DFT results

* rhombohedral Ti₃Nb₂Ga₂ (R3̄m): r2SCAN meta-GGA interband ε2 at 0.5 eV 62, interband ε2 at 0.75 eV 43, interband ε2 at 1 eV 31, interband ε2 at 1.25 eV 35, interband ε2 at 1.5 eV 30, interband ε2 at 2 eV 26
* YMg2Pd5 (I4/mmm): r2SCAN meta-GGA real part of the dielectric constant at a wavelength of 633 nm 0.52, imaginary relative permittivity (2nk) at 633 nm 17
* monoclinic Rb₂SiH₂F₄ (C2/m): r2SCAN meta-GGA E(VB) − E(VB−1) 0.42 eV
* CsIn2NpI6 (R3): r2SCAN+U saturation magnetization 0.091 T
* triclinic C₁₈H₁₈N₄O₄ (P1̄): r2SCAN+rVV10 shifted to the HSE06 gap refractive index n (λ → ∞) 1.85, clamped-ion dielectric permittivity ε(∞) 3.44, refractive index at a wavelength of 589 nm 1.94, long-wavelength refractive-index anisotropy 0.587, optical birefringence at 589 nm 0.728, νd 12
* LaIrGa (Pnma): r2SCAN meta-GGA formation energy -0.85 eV/atom
* Ta2NiRuSn2 (I-42d): r2SCAN shifted to the HSE06 gap calculated onset–gap separation (E_onset − E_gap) 0.62 eV, threshold energy for direct absorption of 10 per micrometer 1.81 eV, direct contribution to the absorption coefficient at 589 nm 49 per μm, ideal solar cell efficiency η (thickness L = 0.5 μm, direct absorption) 12.9 %
* tetragonal Ti₂CoIr₂CuAl₂ (P4̄m2): r2SCAN meta-GGA maximum integrated spin magnetization within an atomic sphere 1.51 μB
* orthorhombic Sc₃Zn₉Ga₂ (Immm): r2SCAN meta-GGA mean Bader atomic volume of scandium 12.2 Å³, mean Bader atomic volume of zinc 17.2 Å³, mean Bader atomic volume of gallium 17.9 Å³
* monoclinic Li₂Mn(CO₃)(PO₄) (P2₁/m): r2SCAN+U local magnetic moment on Mn 3.34 μB
* hexagonal Ca(SH)I (P6₃mc): r2SCAN shifted to the HSE06 gap with spin–orbit coupling threshold energy for direct absorption of 1 per micrometer 5.00 eV, calculated onset–gap separation (E_onset − E_gap) 0.51 eV, threshold energy for direct absorption of 10 per micrometer 5.31 eV, direct contribution to the absorption coefficient at 589 nm 0.00 per μm, ideal solar cell efficiency η (thickness L = 0.5 μm, direct absorption) 0.0 %
* monoclinic Y₂IrCu₂ (C2/m), iridium-193 Mössbauer spectra: r2SCAN meta-GGA Ir Mössbauer shift δ (w.r.t. Ir metal) 1.95 mm/s